First-principles data

At the r2SCAN level, Ir$_3$Ge$_2$ (space group P-3m1, no. 164) shows a pressure coefficient of the highest zone-center phonon frequency of 1.67 cm⁻¹ per GPa, a −∂ln ω/∂ln V of the highest-frequency phonon at Γ of 1.42, a dω/dP of the highest Raman-active mode of 1.67 cm⁻¹ per GPa, a lowest mode Grüneisen parameter among Γ-point phonons above 50 cm⁻¹ of 1.28, a bulk modulus B under hydrostatic conditions of 223 GPa and an ω$_{max}$(Γ) without LO-TO splitting of 263 1/cm. According to r2SCAN, Nb5BeSi2 (space group I4/mcm) has a pressure coefficient of the highest zone-center phonon frequency of 3.24 cm⁻¹ per GPa, a −∂ln ω/∂ln V of the highest-frequency phonon at Γ of 1.28, a dω/dP of the highest Raman-active mode of 3.24 cm⁻¹ per GPa, a lowest mode Grüneisen parameter among Γ-point phonons above 50 cm⁻¹ of 0.57, a bulk modulus B under hydrostatic conditions of 187 GPa and an ω$_{max}$(Γ) without LO-TO splitting of 475 1/cm. At the r²SCAN+rVV10 level, SnBeSb$_2$ (space group I-42d, no. 122) shows a pressure coefficient of the highest zone-center phonon frequency of 15.75 cm⁻¹ per GPa, a −∂ln ω/∂ln V of the highest-frequency phonon at Γ of 1.72, a dω/dP of the highest Raman-active mode of 15.75 cm⁻¹ per GPa, a lowest mode Grüneisen parameter among Γ-point phonons above 50 cm⁻¹ of -1.39, a bulk modulus B under hydrostatic conditions of 54 GPa and an ω$_{max}$(Γ) without LO-TO splitting of 492 1/cm. At the r2SCAN level, zincblende RuC shows a pressure coefficient of the highest zone-center phonon frequency of 3.78 cm⁻¹ per GPa, a −∂ln ω/∂ln V of the highest-frequency phonon at Γ of 1.79, a dω/dP of the highest Raman-active mode of 3.78 cm⁻¹ per GPa, a lowest mode Grüneisen parameter among Γ-point phonons above 50 cm⁻¹ of 1.79 and a bulk modulus B under hydrostatic conditions of 275 GPa. At the r2SCAN level, CaY2O4 (space group Fd-3m) shows a pressure coefficient of the highest zone-center phonon frequency of 5.74 cm⁻¹ per GPa, a −∂ln ω/∂ln V of the highest-frequency phonon at Γ of 1.23, a dω/dP of the highest-frequency Raman mode of 5.74 cm⁻¹ per GPa, a lowest mode Grüneisen parameter among Γ-point phonons above 50 cm⁻¹ of -1.29, a bulk modulus B under hydrostatic conditions of 120 GPa and an ω$_{max}$(Γ) without LO-TO splitting of 560 1/cm. At the r2SCAN level, BeIr$_4$Si$_2$ (space group Pnma, no. 62) shows a pressure coefficient of the highest zone-center phonon frequency of 2.82 cm⁻¹ per GPa, a −∂ln ω/∂ln V of the highest-frequency phonon at Γ of 1.63, a dω/dP of the highest Raman-active mode of 3.14 cm⁻¹ per GPa, a lowest mode Grüneisen parameter among Γ-point phonons above 50 cm⁻¹ of 0.68, a bulk modulus B under hydrostatic conditions of 266 GPa and an ω$_{max}$(Γ) without LO-TO splitting of 463 1/cm. According to PBEsol, WAlGe (space group P3212) has a pressure coefficient of the highest zone-center phonon frequency of 2.89 cm⁻¹ per GPa, a −∂ln ω/∂ln V of the highest-frequency phonon at Γ of 1.45, a dω/dP of the highest Raman-active mode of 2.89 cm⁻¹ per GPa, a lowest mode Grüneisen parameter among Γ-point phonons above 50 cm⁻¹ of 0.69, a bulk modulus B under hydrostatic conditions of 187 GPa and an ω$_{max}$(Γ) without LO-TO splitting of 374 1/cm. At the r2SCAN level, orthorhombic NiGe (space group Pnma) shows a pressure coefficient of the highest zone-center phonon frequency of 2.89 cm⁻¹ per GPa, a −∂ln ω/∂ln V of the highest-frequency phonon at Γ of 1.62, a dω/dP of the highest Raman-active mode of 2.84 cm⁻¹ per GPa, a lowest mode Grüneisen parameter among Γ-point phonons above 50 cm⁻¹ of 0.91, a bulk modulus B under hydrostatic conditions of 155 GPa and an ω$_{max}$(Γ) without LO-TO splitting of 278 1/cm. At the r2SCAN level, Tm$_{12}$Ca$_3$H$_4$O$_{12}$F$_{14}$ (space group P-3m1, no. 164) shows a pressure coefficient of the highest zone-center phonon frequency of 28.55 cm⁻¹ per GPa, a −∂ln ω/∂ln V of the highest-frequency phonon at Γ of 3.08, a dω/dP of the highest-frequency Raman mode of 28.55 cm⁻¹ per GPa, a lowest mode Grüneisen parameter among Γ-point phonons above 50 cm⁻¹ of 0.46, a bulk modulus B under hydrostatic conditions of 112 GPa and an ω$_{max}$(Γ) without LO-TO splitting of 1043 1/cm. According to r2SCAN, Ni$_3$Ge$_2$ (space group Pnma, no. 62) has a pressure coefficient of the highest zone-center phonon frequency of 3.62 cm⁻¹ per GPa, a −∂ln ω/∂ln V of the highest-frequency phonon at Γ of 1.81, a dω/dP of the highest Raman-active mode of 3.62 cm⁻¹ per GPa, a lowest mode Grüneisen parameter among Γ-point phonons above 50 cm⁻¹ of 1.19, a bulk modulus B under hydrostatic conditions of 172 GPa and an ω$_{max}$(Γ) without LO-TO splitting of 344 1/cm. At the r2SCAN level, NiCo$_3$Si$_4$ (space group R3, no. 146) shows a pressure coefficient of the highest zone-center phonon frequency of 3.12 cm⁻¹ per GPa, a −∂ln ω/∂ln V of the highest-frequency phonon at Γ of 1.71, a dω/dP of the highest Raman-active mode of 3.12 cm⁻¹ per GPa, a lowest mode Grüneisen parameter among Γ-point phonons above 50 cm⁻¹ of 1.33, a bulk modulus B under hydrostatic conditions of 238 GPa and an ω$_{max}$(Γ) without LO-TO splitting of 435 1/cm. At the r2SCAN level, Cu2BeSiSe4 (space group I-42m) shows a pressure coefficient of the highest zone-center phonon frequency of 8.38 cm⁻¹ per GPa, a −∂ln ω/∂ln V of the highest-frequency phonon at Γ of 1.26, a dω/dP of the highest Raman-active mode of 8.38 cm⁻¹ per GPa, a lowest mode Grüneisen parameter among Γ-point phonons above 50 cm⁻¹ of -0.42, a bulk modulus B under hydrostatic conditions of 76 GPa and an ω$_{max}$(Γ) without LO-TO splitting of 506 1/cm. According to r²SCAN+rVV10, SnGa$_2$Tc (space group P4$_2$/mnm, no. 136) has a pressure coefficient of the highest zone-center phonon frequency of 3.80 cm⁻¹ per GPa, a −∂ln ω/∂ln V of the highest-frequency phonon at Γ of 1.33, a dω/dP of the highest Raman-active mode of 5.60 cm⁻¹ per GPa, a lowest mode Grüneisen parameter among Γ-point phonons above 50 cm⁻¹ of -2.55, a bulk modulus B under hydrostatic conditions of 110 GPa and an ω$_{max}$(Γ) without LO-TO splitting of 314 1/cm.